layered LiMoO2 (R-3m), (11-20) surface, 8.3 Å film; PBEsol; surface energy σ 1.8 J/m²
Al1 In1 N1 Sb1 (P3m1), (11-20) surface, slab thickness = 5.8 Å; PBE (remark: doubtful: it includes the strain energy of another functional's geometry); surface energy σ 0.4 J/m²
Co3 Ru2 Si5 (P4/mmm), (110) surface, slab thickness = 6.1 Å; PBEsol; surface energy σ 1.4 J/m²
Ba2 La1 Nb1 O6 (C2/m), (010) surface, slab thickness = 9.2 Å; SevenNet-0 (machine-learned potential); surface energy σ 1.0 J/m²
B2 N1 P1 (R3m), (11-20) surface, slab thickness = 7.2 Å; PET-OMat-S (machine-learned potential); surface energy σ 0.5 J/m²
Au2 Pd1 (Cmcm), (001) surface, slab thickness = 4.1 Å; EAM (force field); surface energy σ 1.2 J/m²
C2 Ta1 Ti1 (R-3m), (11-20) surface, slab thickness = 6.2 Å; PBEsol; surface energy σ 3.9 J/m²
As2 Ir2 La1 (P4/nmm), (100) surface, slab thickness = 8.7 Å; PW91 (remark: doubtful: it includes the strain energy of another functional's geometry); surface energy σ 0.9 J/m²
ordered In0.5Ga0.5As (P3m1), (11-20) surface, slab thickness = 6.3 Å; PBE+D3(BJ) (remark: doubtful: it includes the strain energy of another functional's geometry); surface energy σ 0.6 J/m²
ordered ZnSe0.5Te0.5 (P3m1), (11-20) surface, slab thickness = 6.3 Å; PBE+D3(BJ) (remark: doubtful: it includes the strain energy of another functional's geometry); surface energy σ 0.4 J/m²
C1 Ge1 Si1 (Imm2), (010) surface, slab thickness = 5.1 Å; PET-OMat-S (machine-learned potential); surface energy σ 1.5 J/m²
AuGa2 (Fm-3m), (111) surface, 7.0 Å film; r2SCAN (remark: doubtful: it includes the strain energy of another functional's geometry); surface energy σ 0.7 J/m²
Ge4 Se1 Sn1 Te4 (R3m), (11-20) surface, slab thickness = 8.4 Å; PBE (remark: doubtful: it includes the strain energy of another functional's geometry); surface energy σ 0.2 J/m²
beta-tin(IV) nitride (P6_3/m), (0001) surface, slab thickness = 5.2 Å; PBEsol; surface energy σ 1.7 J/m²
C1 N1 Nb2 (P3m1), (11-20) surface, slab thickness = 8.1 Å; PBE (remark: doubtful: it includes the strain energy of another functional's geometry); surface energy σ 1.5 J/m²
rhombohedral indium(III) oxide, (0001) surface, slab thickness = 9.7 Å; PBEsol+D3(BJ) (remark: doubtful: it includes the strain energy of another functional's geometry); surface energy σ 1.5 J/m²